Task: estimate the DFT-r2SCAN result for ZrSn5N8 in R-3m.
Answer: lowest optical phonon at the zone centre (negative if imaginary) 87.22 cm⁻¹, mean lattice thermal conductivity at 300 K 26.07 W/(m K), lattice thermal conductivity across the c axis at 300 K 25.59 W/(m K), lattice thermal conductivity along the c axis at 300 K 27.03 W/(m K) and mean lattice thermal conductivity at 300 K with a single isotope of each element 26.99 W/(m K)

Task: estimate the DFT-PBEsol result for CsRbNaAlH₆ in F4̄3m (+0.5% (001) biaxial strain).
Answer: lowest optical phonon at the zone centre (negative if imaginary) 84.26 cm⁻¹, mean electronic relative permittivity 3.705, long-wavelength refractive index (mean over directions) 1.925 and birefringence (extraordinary less ordinary index) -0.003

Q: What does MACE-MPA-0 (machine-learned potential) give for PtAg in R3̄m (using the PtPd cell parameters)?
A: The lowest optical phonon at the zone centre (negative if imaginary) is 87.36 cm⁻¹.

Q: What does DFT-PBEsol give for ordered In₀.₈Al₀.₂P₀.₈Sb₀.₂ in Imm2 (ε_[010] = +0.75%, uniaxial)?
A: The lowest optical phonon at the zone centre (negative if imaginary) is 34.86 cm⁻¹.

Task: estimate the DFT-PBEsol result for YSbV₂O₈ in I4̄m2.
Answer: lowest optical phonon at the zone centre (negative if imaginary) -47.27 cm⁻¹, mean electronic relative permittivity 5.674, long-wavelength refractive index (mean over directions) 2.382 and birefringence (extraordinary less ordinary index) 0.356

Q: What does MACE-MPA-0 (machine-learned potential) give for CaMg₂Zn₃ in P4/mmm?
A: The lowest optical phonon at the zone centre (negative if imaginary) is 77.48 cm⁻¹.

Task: estimate the PET-OMat-S (machine-learned potential) result for BaTaP2 in R-3m.
Answer: lowest optical phonon at the zone centre (negative if imaginary) 73.12 cm⁻¹

Task: estimate the DFT-PBEsol result for ordered In₀.₂₅Al₀.₇₅P₀.₅As₀.₅ in P4̄m2 (ε_[110] = +2%, uniaxial).
Answer: lowest optical phonon at the zone centre (negative if imaginary) 56.41 cm⁻¹, mean lattice thermal conductivity at 300 K 16.26 W/(m K), lattice thermal conductivity across the c axis at 300 K 19.58 W/(m K), lattice thermal conductivity along the c axis at 300 K 9.617 W/(m K) and mean lattice thermal conductivity at 300 K with a single isotope of each element 16.27 W/(m K)

Task: estimate the PET-OMAD-S (machine-learned potential) result for CaIrSn in P4/nmm (at 6 GPa).
Answer: lowest optical phonon at the zone centre (negative if imaginary) 89.08 cm⁻¹

Task: estimate the DFT-HSE06 result for ZrPb₂CGe₂ in I4̄m2.
Answer: lowest optical phonon at the zone centre (negative if imaginary) -64.34 cm⁻¹

Task: estimate the SevenNet-l3i5 (machine-learned potential) result for CrS₂ in Pa3̄.
Answer: lowest optical phonon at the zone centre (negative if imaginary) 133.5 cm⁻¹

Q: What does SevenNet-0 (machine-learned potential) give for PtAlSi in P4/nmm?
A: The lowest optical phonon at the zone centre (negative if imaginary) is 82.57 cm⁻¹.